First-principles data

ωB97X-D3(BJ) predicts that the reactant complex of the gas-phase oxidative addition MoHCp(CO)2 + CH3CH2I → MoH(C2H5)CpI(CO)2 (spin multiplicity 1) has an entropy at 298 K and 1 bar relative to the separated reactants of -173.3 J/(mol K) and a total Hirshfeld charge on the first reactant's atoms of -0.21 e.
transition-state theory on PBEsol with r²SCAN+rVV10's prefactor predicts that a single Zr adatom at a close-packed step of Ir(100) (remark: the same calculation in r2SCAN+rVV10 missed its lab check on barriers) has a rate per path of hopping on the terrace (25 °C) of 1.1e-05 s⁻¹, a rate per path of hopping on the terrace (100 °C) of 0.033 s⁻¹, a rate per path of hopping on the terrace (250 °C) of 320 s⁻¹ and a rate per path of hopping on the terrace (400 °C) of 51000 s⁻¹.
r²SCAN on HSE06 geometries predicts that a pair made of Nb on the Zr site and interstitial O in baddeleyite (ZrO$_2$) (charge 0, spin 1/2, about C1 symmetry, nucleus: Zr with 8 O at 2.05 to 2.38 Å, 2.19 Å from the atom with the most spin) (remark: this charge is never the stable one) has a quadrupole coupling eQVzz/h of ⁹¹Zr of 21.0 MHz and a net spin on the atom (in its Voronoi cell) of -0.014 electrons.
r²SCAN gives interstitial O next to interstitial O in InGaZnO4 (P2/m) (with its cations ordered, net spin 0 μB at charge +2 and 1 μB at charge +1, in a metastable form at charge +2) (remark: a lower electronic state was found; one charge is never the lowest (negative U); the pair isn't bound at some charges; one charge would lose its carrier to a band) a mass-weighted displacement ΔQ between the charge states (+2/+1) of 0.97 amu^½ Å and a largest displacement of an atom between the charge states (+2/+1) of 0.08 Å.
r²SCAN gives diffusion of the Si vacancy along the coincidence interface of Si-terminated CoSi2(111) with N-terminated wurtzite AlN(000-1) (commensurate 9:13 interface supercell, rotated 13.9°, AlN strained 0.7%/0.7%) (remark: this method missed its lab check; an idealized interface) a segregation energy from the same defect in bulk CoSi2 (negative if bound) of -1.97 eV.
DD-PBE0 on HSE06 geometries predicts that Ta on Si's site in zinc-blende SiGe (F-43m) (an ordered alloy, charge 0, spin 1/2, about D2d symmetry, nucleus: Si with 4 Ge at 2.40 Å, 3.95 Å from the atom with the most spin, mean of 4 alike) has a net spin on the atom (in its Voronoi cell) of -0.001 electrons.
optB88-vdW on rev-vdW-DF2 geometries predicts that an ordered monolayer of the amine C10H6F17N (R-NH2 → RNH2*, R = 1H,1H,2H,2H-perfluorodecyl) on clean rhodium (111) surface (grafting density 2.3 molecules/nm², 1 per simulation cell) (remark: this kind of calculation missed its lab check; such changes were mostly too negative; noisy by about 0.05 eV) has a change in work function on coating of -1.23 eV.
HSE06-D3(BJ)//r²SCAN+rVV10 gives the reaction Ni(tfac)* + Htfac(g) → Ni(tfac)2* + H* (on O) (tfac = trifluoroacetylacetonate) at a top Ni atom (originally bonded to 5 O) on clean NiO(100) (surface area of 1.38 nm² per cell) (remark: not checked against measurements; crowded by its periodic images) a reaction energy of the ligand's uptake of -1.29 eV.
HSE gives Mg on the B site in zinc-blende BN (charge 0, spin 1/2, about C3v symmetry, nucleus: N with 4 B at 1.56 Å, 4.85 Å from the atom with the most spin, mean of 3 alike) a principal ¹⁴N hyperfine value (smallest in size) of 0.09 MHz, a principal ¹⁴N hyperfine value (middle in size) of 0.11 MHz, a principal ¹⁴N hyperfine value (largest in size) of 2.44 MHz and a core-polarization part of the isotropic ¹⁴N hyperfine coupling of -0.73 MHz.
HSE06 on r²SCAN+rVV10 geometries predicts that Hf$_{0.5}$Zr$_{0.5}$O$_2$ (polar orthorhombic Pca2₁) doped with Mg on 3.12% of the cation sublattice and charge-balanced by vacancies on 1.56% of O sites (biaxially strained (+1%) (001) film, single Zr$_{16}$Hf$_{15}$MgO$_{63}$ SQS, coherent polarization reversal through the tetragonal structure) has a calculated band gap (at the transition state) of 5.63 eV.
r²SCAN+rVV10 predicts that a sheet of NbOI$_2$-type NbOFCl, F side up and Cl side down (coherent switching, fixed cell) (remark: not checked against measurements) has a switching barrier of 5.95 meV per 8-atom cell.
HSE gives Mg on Al's site next to Sc on Al's site in wurtzite AlN (P63mc) (charge 0, spin 1/2, about Cs symmetry, nucleus: Al with 4 N at 1.87 to 1.90 Å, 1.9 Å from the atom with the most spin) a quadrupole coupling eQVzz/h of ²⁷Al of 5.44 MHz, a field-gradient asymmetry η of 0.57, a net spin on the atom (in its Voronoi cell) of -0.006 electrons, a net s spin on the atom (in its PAW sphere) of -0.003 electrons, a net p spin on the atom (in its PAW sphere) of -0.005 electrons and a net d spin on the atom (in its PAW sphere) of 0.002 electrons.
binary-encounter-Bethe (BEB) theory on G0W0 levels//ωB97X-D3(BJ) predicts that gaseous CH2CN (name: cyanomethyl radical) (remark: not checked against measurements) has an electron energy at the peak of the ionization cross section of 80 eV.
ωB97M-V/SMD//B3LYP-D4 predicts that SiO$_2$ etching in water (cluster Si(OH)F$_2$-OSi(OH)$_3$, Si-O bond broken by 2 HF) (associative route in 1 M pre-associated etchant with 3 extra explicit solvent waters) (remark: this method missed its lab check; in ωB97M-V/SMD it lies below a neighboring minimum, so is no barrier from that side) has a Gibbs energy of the fourth transition state relative to the separated reactants (H transfer, 25 °C) of -10.3 kJ/mol.
r²SCAN gives an O atom (bonded to 1 In and 2 Ga; 3.26 Å from the defect) at an O vacancy (charge 0; the missing O was bonded to 2 In and 2 Ga; nearest metals Ga at 1.6 Å, In at 1.8 Å, In at 2.5 Å, Ga at 2.8 Å and Zn at 2.9 Å) in amorphous In-Ga-Zn oxide (In:Ga:Zn = 2:3:1) (remark: such values missed their lab check; a learned potential made the glass) a quadrupole coupling C_Q of ¹⁷O of 5.72 MHz and a field-gradient asymmetry η of 0.40.
r²SCAN on r²SCAN+rVV10 geometries gives a C atom (bonded to 3 C) of intact adsorbed Sc(MeCp)3 on α-cristobalite SiO2(101) with 4.9 single silanols per nm² (coverage 0.61 per nm²) (remark: partly dissociated, with a bond stretched by over 18%) a Bader charge of C (ground state) of -0.06 e, a Bader charge of C (with the core hole, counting its charge) of -1.24 e and an adsorbate's gain of Bader electrons with the core hole (which overstates the charge transfer) of 0.08.
HSE predicts that a pair made of Be on the Ga site and Li on the Ga site in beta-Ga$_2$O$_3$ (#12) (charge 0, spin 1/2, on the Ga site with 4 O at a mean 1.84 Å and the Ga site with 4 O at a mean 1.84 Å, about C1 symmetry, nucleus: O with 1 Be at 1.65 Å and 2 Ga at 1.86 to 2.06 Å, 2.32 Å from the atom with the most spin) has a principal ¹⁷O hyperfine value (smallest in size) of -13.6 MHz, a principal ¹⁷O hyperfine value (middle in size) of -14.6 MHz, a principal ¹⁷O hyperfine value (largest in size) of -174 MHz and a core-polarization part of the isotropic ¹⁷O hyperfine coupling of 45.7 MHz.
PBEsol on r²SCAN geometries predicts that the recoil ejection of HfCl4 from the surface of reconstructed clean monoclinic HfO$_2$(001) after O → 2 Cl replacement at a density of 5.7 per nm² (kick along the outward normal to the entire HfCl$_4$ group with the ligands it shares with neighbours, 2 Hf–O and 3 Cl–Hf surface bonds, Hf 2.26 Å beneath the top atom, cell area 1.06 nm², 0 K) (remark: not checked against measurements) has a frozen-atom removal energy (to take neutral HfCl4 far away with every atom frozen) of 8.26 eV.
r²SCAN gives Zr on the Hf site in HfB$_2$ (#191) (remark: not checked against measurements; may not be converged with the cell's size) a solution energy (against bulk Zr and bulk Hf) of 0.03 eV.
r²SCAN+rVV10//rev-vdW-DF2 predicts that N$_2$H$_4$ adsorbed on the Mo(321) surface precovered with 2.7 × 10^14 CH$_2$CHCH$_2$/cm² (in-plane cell area 1.11 nm²) (remark: the same calculation in rev-vdW-DF2 missed its lab check on clean surfaces; the layer rearranges into a higher form than its reference, and a lower one may exist) has an adsorption energy (negative if bound) of -1.44 eV and a change in adsorption energy from the clean surface (positive if weaker) of 0.61 eV.
RPBE//r²SCAN+rVV10 predicts that initially bare α-MoO3(010), after replacing 0.8 O per nm² by 2 Cl each (1.29 nm² cell) (remark: a rebuilt layer, which a real surface needn't reach; the slab may be too thin) has a shift of the vacuum level from the unmodified surface (against the potential deep in the slab) of -0.19 eV.
HSE06 ΔSCF on r²SCAN geometries predicts that a Ga atom (neighbours O at 1.87, 1.93, 1.95, 1.96 and 1.98 Å; nearest metal Zn at 2.87 Å) in amorphous In-Ga-Zn oxide (In:Ga:Zn = 2:1:3) (defect-free, quenched sample 3) (remark: not checked against measurements; a learned potential made the glass) has a core-level Ga 2p binding-energy shift (relative to its element's mean in the defect-free film) of -0.23 eV.
HSE predicts that Y on Zr's site next to a vacancy of O in ZrSiO4 (I41/amd) (charge 0, spin 1/2, about Cs symmetry, nucleus: Zr with 8 O at 2.11 to 2.28 Å, 3.66 Å from the atom with the most spin) (remark: this charge is never the stable one) has a quadrupole coupling eQVzz/h of ⁹¹Zr of 22.9 MHz, a field-gradient asymmetry η of 0.56, a net spin on the atom (in its Voronoi cell) of 0.011 electrons, a net s spin on the atom (in its PAW sphere) of 0.003 electrons, a net p spin on the atom (in its PAW sphere) of 0.001 electrons and a net d spin on the atom (in its PAW sphere) of 0.007 electrons.
RPBE + harmonic transition-state theory on rescaled r²SCAN geometries and vibrations predicts that diffusion of interstitial S in WSi$_2$ (#139) (fastest diffusion direction, in the (001) plane, p(H$_2$S) = p(H$_2$) = 1 bar, assuming a dilute solution and no compound formation) (remark: not checked against measurements) has a log10 of the permeability in atoms/(m s) (100 °C) of -88.9, a log10 of the permeability in atoms/(m s) (400 °C) of -40.5 and a log10 of the permeability in atoms/(m s) (800 °C) of -18.0.